gaseous Sb(OEt)3, name: triethoxoantimony
functional: ωB97M-V//ωB97X-D3(BJ)
contribution of antimony 5p atomic orbitals to the molecular orbital holding the excess electron in the relaxed anion: 76 %
contribution of oxygen 2p atomic orbitals to the molecular orbital holding the excess electron in the relaxed anion: 19 %
excess-electron orbital RMS radius (optimised anion): 1.9 Å